Simulation summary

- α-quartz-type FePO4 in P3_121, trigonal, -1.5% biaxial strain in the (11-20) plane, other dimensions held: PBE0 (remark: not the ground state) magnetic moment 0.83 μ_B/atom
- Sr2RuSnO6 in C2/m, monoclinic: PBEsol magnetic moment 0.20 μ_B/atom
- MnFeCo2Ni4 in Pmm2, +2% uniaxial strain along [100]: LDA magnetic moment 1.32 μ_B/atom
- Ni5Hg2GaC2 in P4/mbm, tetragonal: PBE magnetic moment 0.00 μ_B/atom
- NiO, 2D slab: revPBE magnetic moment 0.62 μ_B/atom
- H4MnO2BrCl in Cm, monoclinic, +1.5% uniaxial strain along [010]: HSE06 magnetic moment 0.56 μ_B/atom
- MnBC in P-6m2, hexagonal: PBEsol magnetic moment 1.18 μ_B/atom
- Fe3Co2Ni in P4/mmm, tetragonal, -1.2% biaxial strain in the (001) plane: AM05 magnetic moment 2.03 μ_B/atom
- RuNbO4 in I-4m2: RPBE (remark: doubtful) magnetic moment 0.08 μ_B/atom
- FeCoPdAu in Pmmm, orthorhombic: PBEsol magnetic moment 1.28 μ_B/atom
- Ag2CoAl in Fm-3m: WC magnetic moment 0.33 μ_B/atom
- BiVS4 in P2/m, monoclinic, +3% biaxial strain in the (100) plane, other dimensions held: PBE+D3(BJ) magnetic moment 0.03 μ_B/atom
- Sr2FeMoO6 in Fm-3m: PBEsol magnetic moment 0.40 μ_B/atom [observed: Sr2FeMoO6 (tetragonal double perovskite, I4/m): saturation moment per atom = 0.37 μB (polycrystal, 8.8% Fe/Mo antisite disorder, magnetisation curve)]
- Co3Ag in Pmmm, orthorhombic, +3% biaxial strain in the (001) plane, other dimensions held: PBEsol magnetic moment 1.27 μ_B/atom
- L12 Fe3Ga, spins ferromagnetic: PBE magnetic moment 1.72 μ_B/atom
- Ca3CoNiO6 in R-3c, rhombohedral: PBE+U magnetic moment 0.27 μ_B/atom
- RhCoPd2 in C2/m: r2SCAN magnetic moment 1.00 μ_B/atom
- GdPt3 in Pm-3m, cubic: r2SCAN magnetic moment 1.76 μ_B/atom
- MnFeNi2 in Pmmm, orthorhombic, -2.4% biaxial strain in the (001) plane: PBEsol magnetic moment 0.00 μ_B/atom
- PdNi in P-6m2: PBE magnetic moment 0.54 μ_B/atom
- V3SnS8, 2D slab: PBEsol magnetic moment 0.23 μ_B/atom
- Mo4AlSe8 in R3m, rhombohedral: PBE magnetic moment 0.08 μ_B/atom
- MgMnO2 in P3m1, trigonal: PBEsol (remark: not the ground state) magnetic moment 1.25 μ_B/atom
- Cs2IrCl3I3 in R3m, rhombohedral: PW91 magnetic moment 0.11 μ_B/atom